DFT results

compound; space group; case; theory; remark; result
3-hexyne adsorbed on Si(100)-(2×1), with one Cl on each dimer atom; -; coverage 0.85 per nm², intact; HSE06-D3//r²SCAN+rVV10; "not checked against measurements; at best metastable, as a reacted form is lower in r2SCAN+rVV10"; adsorption energy (negative if bound) -0.43 eV
substrate-free Hf0.5Zr0.5O2 film with a thickness of 6 cation layers, cut parallel to the (001) plane of the polar Pca21 crystal; -; polar axis c, Hf and Zr in alternate planes, with 1 × (F⁻ added on the positive face and O replaced by F on the negative face) per 26 Å² cell; r²SCAN+rVV10; not checked against measurements; "average M–F_2c bond length on the positive polar face 2.28 Å; avg. Bader charge of F (CN = 2, +P surface) -0.78 e; average M–O_2c bond length on the positive polar face 1.98 Å; avg. Bader charge of O (CN = 2, +P surface) -1.27 e; average M–O_4c bond length on the positive polar face 2.19 Å; avg. Bader charge of O (CN = 4, +P surface) -1.35 e"
anatase TiO2; -; Ru in an interstitial position (Ru_i); r2SCAN; the guest may have taken a host atom's site; "minimum Ru–O interatomic distance in charge state +5 1.85 Å; minimum Ru–O interatomic distance in charge state +4 1.92 Å"
adsorbate-free monoclinic HfO2(001) surface; -; ordered monolayer of the thiol C12H26S (R-SH → RS* + H*, R = dodecyl, H* on a surface anion); r²SCAN+rVV10 on rev-vdW-DF2 geometries; "this kind of calculation missed its lab check; at one density or more, includes a rearrangement of the surface"; energetically most favourable coverage on a per-molecule basis, of 2.53 and 3.79 3.79 molecules/nm²
bare a-InGaZnO4; -; "surface O atom (bonded to Ga, Zn and In, and to Ga of the adsorbate; 1.7 Å below the adsorbate-free surface's top heavy atom) beside intact adsorbed GaCl3, coverage 0.86 per nm²"; HSE06 ΔSCF on r²SCAN+rVV10 geometries; "its lab check passed, but had no case like this; one small patch, and a learned potential made the glass; partly dissociated, with a bond stretched by over 18%"; "O 1s core-electron binding energy (CEBE) from the adsorbate-free substrate's vacuum level on a scale anchored to one measured line 536.74 eV; ΔBE(O 1s) vs. the substrate peak 0.69 eV"
bare Ru(0001); -; "(ethylcyclopentadienyl)(pyrrolyl)ruthenium adsorbed on a full inhibitor layer of acetylacetone (enol) (bound by Hacac → C5H7O2* + ½ H2; 2.5 per nm²), less one molecule per cell,, 1.57 nm² cell"; r²SCAN+rVV10; -; "minimum N(molecule)–Ru(surface) distance 2.23 Å; height of the precursor Ru atom above the topmost heavy atom of the undisturbed layer 1.6 Å; total Bader charge of the adsorbed molecule 0.05 e"
oxygen-deficient Al-doped rutile TiO2 (2 Ti-site Al and 1 O vacancy in 16 f.u.); -; lowest arrangement found, (101) film at +2% biaxial strain, space group P1; r²SCAN+rVV10; "not checked against measurements; the rutile cell can't hold a distortion that may lower it; for one orientation of the dopants"; "strain energy with respect to the stress-free structure 25.3 meV per formula unit; in-plane stress (σxx + σyy)/2 (tensile positive) 6.2 GPa"
Hf2Ni2Sn; P4/mbm; -; PBEsol; "not checked against measurements; the phonons aren't converged; the lattice has imaginary phonons at 295 K in one or more functionals"; "ρλ along the a axis at constant λ 34.9 ×10⁻¹⁶ Ω m²; ρ₀λ product along c (constant mean free path approximation) 8.09 ×10⁻¹⁶ Ω m²; (ρ₀λ)_avg, average over transport directions, constant mean free path 16.6 ×10⁻¹⁶ Ω m²"
amorphous SiO2 with 4.1 OH per nm², carrying the product of O-H* + Mo(PhEt)2 → O-Mo(PhEt)(PhEt·H)*; -; H2 adsorbed, 1.45 nm² cell, gas at 10 Pa; transition-state theory on ωB97M-V//r²SCAN+rVV10; "not checked against measurements; one patch of a glass that a learned potential made; the precursor's own reaction is doubtful; the slab has a lower form"; log10 of the equilibrium site occupancy (fraction of sites) by the intact molecule at 250 °C, neglecting reactions -7.6
gaseous Cu(OEt); -; name: ethoxocopper; ωB97X-D3(BJ); -; "Hirshfeld charge of the copper atom 0.44 e; net charge on the OC2H5 ligand from Hirshfeld population analysis -0.44 e"
polar o-Hf0.5Zr0.5O2 with 6.25% of the cations replaced by Al and 1.56% of the O sites left vacant as compensation; -; (001) film at -3% biaxial strain, one quasi-random Hf15Zr15Al2O63 cell, single domain, axis 1 the long one and 3 along the polarization as counted from fluorite; PBEsol; not checked against measurements; "33 component of the piezoelectric stress tensor e -0.07 C/m²; 31 component of the piezoelectric stress tensor e -0.12 C/m²; 32 component of the piezoelectric stress tensor e -1.53 C/m²; 15 component of the piezoelectric stress tensor e 0.11 C/m²; 24 component of the piezoelectric stress tensor e 1.07 C/m²"
gas-phase Rh(SiH3)(CO)2 fragmentation yielding Rh(SiH3)(CO) and CO; -; -; B2GP-PLYP-D3(BJ)//ωB97X-D3(BJ); not checked against measurements; bond dissociation energy at 0 K 1.59 eV